{"compound": "YLaO4", "space_group": "Cm", "method": "PBEsol", "transverse speed of sound in a polycrystal [km/s]": 3.134, "elastic Debye temperature [K]": 435.7}
{"compound": "CuHg2GaTeS3", "space_group": "P1", "method": "PBEsol", "transverse speed of sound in a polycrystal [km/s]": 1.812, "elastic Debye temperature [K]": 211.6}
{"compound": "BiAgK2Rb3Sb", "space_group": "R3m", "method": "PET-OMAD-S+D3(BJ) (machine-learned potential)", "transverse speed of sound in a polycrystal [km/s]": 1.369, "elastic Debye temperature [K]": 138.0}
{"compound": "TiNbNi8Ga2", "space_group": "P-1", "method": "PET-OMat-S (machine-learned potential)", "transverse speed of sound in a polycrystal [km/s]": 2.650, "elastic Debye temperature [K]": 384.3}
{"compound": "SnMnBa", "space_group": "P4/nmm", "method": "HSE06", "transverse speed of sound in a polycrystal [km/s]": 2.098, "elastic Debye temperature [K]": 217.9}
{"compound": "GaCu2BTeSe3", "space_group": "P1", "method": "PET-MAD-S 1.6 (machine-learned potential)", "transverse speed of sound in a polycrystal [km/s]": 2.444, "elastic Debye temperature [K]": 296.1}
{"compound": "AuLaS2", "space_group": "C2/m", "method": "PBEsol", "transverse speed of sound in a polycrystal [km/s]": 1.289, "elastic Debye temperature [K]": 144.3}
{"compound": "NiAl2Cu3O6", "space_group": "C2/m", "method": "PET-OMat-S (machine-learned potential)", "transverse speed of sound in a polycrystal [km/s]": 3.886, "elastic Debye temperature [K]": 588.4}
{"compound": "MoNa2O2S2", "space_group": "C2/c", "method": "PBEsol", "remark": "doubtful: it relaxed to a cell whose proportions differ from the given one's by over 8%", "transverse speed of sound in a polycrystal [km/s]": 1.500, "elastic Debye temperature [K]": 183.3}
{"compound": "WMgO4", "space_group": "Cmcm", "method": "r2SCAN", "transverse speed of sound in a polycrystal [km/s]": 2.806, "elastic Debye temperature [K]": 391.4}
{"compound": "ordered Sr0.5Ca1.5Mg3Ga", "space_group": "R3m", "method": "PET-OMat-S (machine-learned potential)", "transverse speed of sound in a polycrystal [km/s]": 2.353, "elastic Debye temperature [K]": 261.1}
{"compound": "HfY2N", "space_group": "Immm", "method": "PBEsol", "transverse speed of sound in a polycrystal [km/s]": 2.545, "elastic Debye temperature [K]": 304.2}
{"compound": "Ga3Al2CuO8", "space_group": "R3m", "method": "MACE-MPA-0 (machine-learned potential)", "transverse speed of sound in a polycrystal [km/s]": 3.827, "elastic Debye temperature [K]": 586.5}
{"compound": "ordered PbSnTe0.5S0.5Se", "space_group": "Pm", "method": "PET-OMAD-S (machine-learned potential)", "transverse speed of sound in a polycrystal [km/s]": 1.592, "elastic Debye temperature [K]": 173.6}
{"compound": "Sc3InAl2N6", "space_group": "Pmmm", "method": "PBEsol", "transverse speed of sound in a polycrystal [km/s]": 5.476, "elastic Debye temperature [K]": 821.2}
{"compound": "ScY3Ge4", "space_group": "Cm", "method": "SevenNet-0 (machine-learned potential)", "transverse speed of sound in a polycrystal [km/s]": 1.962, "elastic Debye temperature [K]": 234.5}
{"compound": "ordered Ga0.75Al0.25Sb0.75As0.25", "space_group": "Cm", "method": "MACE-MPA-0 (machine-learned potential)", "transverse speed of sound in a polycrystal [km/s]": 2.322, "elastic Debye temperature [K]": 253.1}
{"compound": "Al2Ga3Lu", "space_group": "P-3m1", "method": "PBEsol", "transverse speed of sound in a polycrystal [km/s]": 2.597, "elastic Debye temperature [K]": 330.1}
{"compound": "Ba2SnPbO6", "space_group": "R3", "method": "PBEsol", "transverse speed of sound in a polycrystal [km/s]": 2.155, "elastic Debye temperature [K]": 282.5}
{"compound": "Ga6PtRhLa2", "space_group": "Amm2", "method": "PET-OMAD-S (machine-learned potential)", "transverse speed of sound in a polycrystal [km/s]": 1.760, "elastic Debye temperature [K]": 219.9}
{"compound": "In2ScYN4", "space_group": "P-42m", "method": "PET-MAD-S 1.6 (machine-learned potential)", "transverse speed of sound in a polycrystal [km/s]": 2.804, "elastic Debye temperature [K]": 372.2}
{"compound": "Nb10SnPb", "space_group": "C2/m", "method": "PET-OMat-S (machine-learned potential)", "transverse speed of sound in a polycrystal [km/s]": 2.464, "elastic Debye temperature [K]": 308.9}
{"compound": "ZnRuNbHf", "space_group": "I4/mmm", "method": "PET-OMAD-S (machine-learned potential)", "transverse speed of sound in a polycrystal [km/s]": 2.068, "elastic Debye temperature [K]": 273.8}
{"compound": "LaTeO3F", "space_group": "P-1", "method": "PBEsol", "transverse speed of sound in a polycrystal [km/s]": 1.837, "elastic Debye temperature [K]": 226.8}